According to rev-vdW-DF2, tetragonal PbCr2SiO6 in P4mm, No. 99 has a density of states within about 0.2 eV of the Fermi level of 0.370 states/eV per atom, a spin polarisation near the Fermi level of 99.90 % and a largest spin moment on one atom of 2.189 μB.
At the WC level, trigonal Li2AgHF2 in P-3m1, No. 164 (+3% biaxial strain parallel to (0001), zero out-of-plane strain) (remark: doubtful) shows a density of states within about 0.2 eV of the Fermi level of 0.080 states/eV per atom.
According to PBEsol, monoclinic ordered Hf0.4Zr0.6N in C2/m, No. 12 (under biaxial strain of +1.2% in the (010) plane) has a density of states within about 0.2 eV of the Fermi level of 0.324 states/eV per atom, an energy relative to the unstrained cell of 5.142 meV/atom and a mean in-plane stress, positive in tension of 6.003 GPa.
According to r2SCAN, tetragonal Pb2TiTaO6 (lead titanium tantalum oxide) in P4/mmm, No. 123 has a density of states within about 0.2 eV of the Fermi level of 0.272 states/eV per atom.